r²SCAN predicts that CrFeAl2 in Fm-3m has a states at the Fermi level of 0.44 per eV per atom. r²SCAN predicts that YFePt6 in P4/mmm has a states at the Fermi level of 0.61 per eV per atom.